{"compound": "rutile TiO2 with 1 Al for Ti and 1 F for O in 8 formula units", "system": "lowest arrangement found, (110) film clamped to the lattice of IrO2, space group Cm, the ideal rutile cell's axes a ≤ b, single domain at 0 K and fixed strain", "method": "r²SCAN+rVV10 with PBEsol's Born charges and ε∞", "remark": "this method missed its lab check; the cell is polar, so this may be a frozen ferroelectric's response; undoped rutile TiO2 comes out much too soft", "effective dielectric constant perpendicular to the film plane over a ±1 MV/cm field range": 91.6, "through-thickness polarization induced by a 1 MV/cm field (polarity with the weaker response) [μC/cm²]": 7.76, "capacitive energy density at 1 MV/cm (E ⊥ film plane, stiffer bias direction) [J/cm³]": 3.76}
{"compound": "Ga-doped rutile TiO2 with 2 Ga replacing Ti and 1 O vacancy per 24 formula units", "system": "lowest arrangement found, stress-free, space group Amm2, the ideal rutile cell's axes a ≤ b, single domain at 0 K and fixed strain", "method": "r²SCAN+rVV10 with PBEsol's Born charges and ε∞", "remark": "this method missed its lab check; undoped rutile TiO2 comes out much too soft", "εr along c between E = −1 and +1 MV/cm": 245, "induced polarisation along the c axis at 1 MV/cm [μC/cm²]": 21.62, "stored energy density at 1 MV/cm along the c axis [J/cm³]": 8.91}
{"compound": "rutile TiO2 supercell of 16 formula units with 3 Ti replaced by Sc and another 1 Sc added interstitially", "system": "lowest-energy ordering found, stress-free lattice, symmetry P1, ideal rutile axes chosen so that a ≤ b, single domain, mechanically clamped response at 0 K", "method": "r²SCAN+rVV10 with PBEsol's Born charges and ε∞", "remark": "this method missed its lab check; the rutile cell can't hold a distortion that may lower it; undoped rutile TiO2 comes out much too soft", "εr along c between E = −1 and +1 MV/cm": 57.5, "field-induced polarisation along c at 1 MV/cm, stiffer sense [μC/cm²]": 4.94, "stored energy density at 1 MV/cm along c (stiffer field polarity) [J/cm³]": 2.46, "field-induced polarisation along c at 1 MV/cm, softer sense [μC/cm²]": 5.06, "energy storage density at 1 MV/cm in the softer direction along the c axis [J/cm³]": 2.54}
{"compound": "rutile TiO2 codoped with 4 Ga_Ti and 4 Ta_Ti per 8 f.u.", "system": "lowest arrangement found, stress-free, space group P-421m, the ideal rutile cell's axes a ≤ b, single domain at 0 K and fixed strain", "method": "r²SCAN+rVV10 with PBEsol's Born charges and ε∞", "remark": "this method missed its lab check; undoped rutile TiO2 comes out much too soft", "b-axis relative permittivity between −1 and +1 MV/cm": 34.2, "induced polarisation along the b axis at 1 MV/cm [μC/cm²]": 2.94, "energy storage density at 1 MV/cm along b [J/cm³]": 1.47}
{"compound": "perovskite cell of 8 CaTiO3 units with co-substitution of 4 Ca by La and 4 Ti by Ga", "system": "monodomain at 0 K and constant strain, one unstressed quasi-random configuration, SG P1, pseudocubic lattice parameters a ≤ b ≤ c", "method": "r²SCAN+rVV10 with PBEsol's Born charges and ε∞", "remark": "this method missed its lab check; the perovskite cell's tilts and polarity may come from its cation order; the cell is polar, so this may be a frozen ferroelectric's response; r2SCAN+rVV10 overestimates undoped CaTiO3's permittivity", "b-axis relative permittivity between −1 and +1 MV/cm": 66.6, "polarisation response to a 1 MV/cm field along b, in the less polarisable sense [μC/cm²]": 5.50, "ESD at 1 MV/cm along b (stiffer bias polarity) [J/cm³]": 2.43, "induced polarization ΔP at E = 1 MV/cm in the more polarizable sense of b [μC/cm²]": 6.12, "energy storage density at 1 MV/cm along b, in the softer direction [J/cm³]": 2.69}
{"compound": "La-doped rutile TiO2 with 2 La replacing Ti and 2 interstitial Li per 8 formula units", "system": "lowest arrangement found, stress-free, space group Ima2, the ideal rutile cell's axes a ≤ b, single domain at 0 K and fixed strain", "method": "DFT-LDA", "remark": "the same calculation in r2SCAN+rVV10 missed its lab check; the cell is polar, so this may be a frozen ferroelectric's response; undoped rutile TiO2 comes out much too soft", "b-axis relative permittivity between −1 and +1 MV/cm": 37.5, "induced polarisation along the b axis at 1 MV/cm [μC/cm²]": 3.23, "energy storage density at 1 MV/cm along b [J/cm³]": 1.61}
{"compound": "perovskite BaTiO3 with 1 Y and 1 Ta both substituting for Ti per 8 formula units", "system": "Cm symmetry, lowest in energy of the configurations tested, zero-stress cell, axes apc ≤ bpc ≤ cpc, single domain at constant strain and 0 K", "method": "GGA-PBEsol", "remark": "the same calculation in r2SCAN+rVV10 missed its lab check; the cell is polar, so this may be a frozen ferroelectric's response", "b-axis relative permittivity between −1 and +1 MV/cm": 77.2, "polarisation response to a 1 MV/cm field along b, in the less polarisable sense [μC/cm²]": 4.60, "ESD at 1 MV/cm along b (stiffer bias polarity) [J/cm³]": 2.11, "induced polarization ΔP at E = 1 MV/cm in the more polarizable sense of b [μC/cm²]": 8.90, "energy storage density at 1 MV/cm along b, in the softer direction [J/cm³]": 4.49}
{"compound": "perovskite SrTiO3 with 1 Al for Ti and 1 interstitial H in 4 formula units", "system": "lowest arrangement found, stress-free, space group P1, pseudocubic axes a ≤ b ≤ c, single domain at 0 K and fixed strain", "method": "GGA-PBEsol", "remark": "the same calculation in r2SCAN+rVV10 missed its lab check; seems to include a switch that may be irreversible; the cell is polar, so this may be a frozen ferroelectric's response; omits the quantum motion that keeps real SrTiO3 non-polar", "b-axis relative permittivity between −1 and +1 MV/cm": 139, "polarisation response to a 1 MV/cm field along b, in the less polarisable sense [μC/cm²]": 7.05, "ESD at 1 MV/cm along b (stiffer bias polarity) [J/cm³]": 2.92, "induced polarization ΔP at E = 1 MV/cm in the more polarizable sense of b [μC/cm²]": 17.40, "energy storage density at 1 MV/cm along b, in the softer direction [J/cm³]": 3.66}